Simulation summary

NbAgIn2 in P4/mmm / MACE-MPA-0 (machine-learned potential) / elastic constant C44 68.25 GPa / Poisson's ratio (Hill average) 0.311 / longitudinal speed of sound in a polycrystal 4.125 km/s / transverse speed of sound in a polycrystal 2.160 km/s / elastic Debye temperature 266.6 K
WVPd4 in P4/mmm / SOGGA / volume 14.2 Å³ per atom
F in Fmmm, at 2 GPa / HISS / calculated smallest direct gap 6.795 eV
CaCuPtSi2 in I-4m2, +2.4% biaxial strain in the (001) plane / r²SCAN+SOC / volume 17.2 Å³ per atom